the reaction N2H4* → 2 NH2* on Mo(110) precovered with 8.9 Cl per nm², 1.12 nm² cell by harmonic transition-state theory on r²SCAN+rVV10//rev-vdW-DF2 (remark: the same calculation in rev-vdW-DF2 missed its lab check on clean surfaces' barriers; the layer rearranges into a higher form than its reference, and a lower one may exist; any barrier to entering the layer is left out) → common logarithm of the reaction probability per surface collision from the gas phase at 300 °C, layer blocking not included -6.9